First-principles data

Calculations on thermal ALD of Ru on Ru(0001) from Ru(CH2CHCHCH2)(PhEt), then O3, then H2 (doses: 10 Pa for 2 s then 100 Pa for 10 s then 100 Pa for 10 s, with 5 s purges, PhEt: ethylbenzene) with a mean-field microkinetic model on r2SCAN+rVV10//rev-vdW-DF2 (worse than guessing on published processes) (remark: this model missed its lab check; the precursor already loosens a ligand as it lands; the model has no sink for the precursor's carbon, so any that stays limits growth; no sign that the precursor is stable) yield a highest temperature of the ALD window (scanned from 50 to 400 °C) of 400 °C.
With a mean-field microkinetic model on rev-vdW-DF2 (worse than guessing on published processes), we obtain for thermal ALD of Rh on Rh(111) using sequential pulses of CpRh(cod), O2 and H2 (doses: 10 Pa for 2 s then 100 Pa for 10 s then 100 Pa for 10 s, with 5 s purges, cod: 1,5-cyclooctadiene) (remark: this model missed its lab check; the model has no sink for the precursor's carbon, so any that stays limits growth; no sign that the precursor is stable; the precursor may go on decomposing, so the real window may end far lower; the film may be impure) a highest temperature of the ALD window (scanned from 50 to 400 °C) of 400 °C.
With a mean-field microkinetic model on rev-vdW-DF2 (worse than guessing on published processes), we obtain for thermal ALD of PtSi on Si-terminated PtSi(011) (axes b < a < c) from PtCl2(CO)2, then SiH4 (doses: 10 Pa for 2 s then 100 Pa for 10 s, with 5 s purges) (remark: this model missed its lab check; growth from the precursor alone may be false; the model has no sink for the precursor's carbon, so any that stays limits growth; no sign that the precursor is stable; some by-products' volatility is assumed; saturation is unsure, as dense layers rebuild the surface; a dose's limit may be the assumed depth at some temperatures) a highest temperature of the ALD window (scanned from 50 to 400 °C) of 400 °C.
With a mean-field microkinetic model on RPBE//rev-vdW-DF2 (worse than guessing on published processes), we obtain for the CpMo(CO)3H/purge/O2/purge/H2/purge sequence for thermal ALD of Mo on Mo(110) (doses: 10 Pa for 2 s then 100 Pa for 10 s then 100 Pa for 10 s, with 5 s purges) (remark: this model missed its lab check; the model has no sink for the precursor's carbon, so any that stays limits growth; no sign that the precursor is stable; saturation is unsure, as dense layers rebuild the surface; near this end, growth that counts as self-limited may still rise with the dose) a highest temperature of the ALD window (scanned from 50 to 400 °C) of 400 °C.
With a mean-field microkinetic model on RPBE//rev-vdW-DF2 (worse than guessing on published processes), we obtain for three-step thermal ALD of CoSi with Co(CO)3(NO), SiHCl3 and H2 pulses, in that order, on CoSi(100) with mixed Co–Si termination (doses: 10 Pa for 2 s then 100 Pa for 10 s then 100 Pa for 10 s, with 5 s purges) (remark: this model missed its lab check; growth from the precursor alone may be false; the model has no sink for the precursor's carbon, so any that stays limits growth; no sign that the precursor is stable; saturation is unsure, as dense layers rebuild the surface) a highest temperature of the ALD window (scanned from 50 to 400 °C) of 325 °C.
Calculations on thermal ALD of iridium films on Ir(111) from IrH(CO)4, with H2O2 as the second reactant (doses: 10 Pa for 2 s then 100 Pa for 10 s, with 5 s purges) with a mean-field microkinetic model on rev-vdW-DF2 (worse than guessing on published processes) (remark: this model missed its lab check; the model has no sink for the precursor's carbon, so any that stays limits growth; no sign that the precursor is stable; the film may be impure) yield a highest temperature of the ALD window (scanned from 50 to 400 °C) of 75 °C.
Calculations on thermal ALD of CoSi2 on Si-terminated CoSi2(111) from Co(tmeda)Cl2, then Si2H6 (doses: 10 Pa for 2 s then 100 Pa for 10 s, with 5 s purges, tmeda: tetramethylethylenediamine) with a mean-field microkinetic model on optB88-vdW//rev-vdW-DF2 (worse than guessing on published processes) (remark: this model missed its lab check; growth from the precursor alone may be false; the precursor already loosens a ligand as it lands; the model has no sink for the precursor's carbon, so any that stays limits growth; no sign that the precursor is stable; some by-products' volatility is assumed; saturation is unsure, as dense layers rebuild the surface; a dose's limit may be the assumed depth at some temperatures) yield a highest temperature of the ALD window (scanned from 50 to 400 °C) of 400 °C.
With a mean-field microkinetic model on rev-vdW-DF2 (worse than guessing on published processes), we obtain for thermal ALD of IrAl on Al/Ir-terminated IrAl(110) from IrCp(CO)2, then Al(CH3)2Cl, then H2 (doses: 10 Pa for 2 s then 100 Pa for 10 s then 100 Pa for 10 s, with 5 s purges) (remark: this model missed its lab check; the model has no sink for the precursor's carbon, so any that stays limits growth; no sign that the precursor is stable; saturation is unsure, as dense layers rebuild the surface; rests on which adsorbates are assumed to crowd each other; the precursor may go on decomposing, so the real window may end far lower; the film may be impure; by-products leave only because the model's crowding weakens their binding) a highest temperature of the ALD window (scanned from 50 to 400 °C) of 350 °C.
Calculations on RhSi thermal ALD with sequential [RhCl(CO)2]2 and Si3H8 pulses on Si-terminated RhSi(011) (MnP-type cell with b < a < c) (doses: 10 Pa for 2 s then 100 Pa for 10 s, with 5 s purges) with a mean-field microkinetic model on rev-vdW-DF2 (worse than guessing on published processes) (remark: this model missed its lab check; growth from the precursor alone may be false; the model has no sink for the precursor's carbon, so any that stays limits growth; no sign that the precursor is stable; some by-products' volatility is assumed; saturation is unsure, as dense layers rebuild the surface; a dose's limit may be the assumed depth at some temperatures) yield a highest temperature of the ALD window (scanned from 50 to 400 °C) of 350 °C.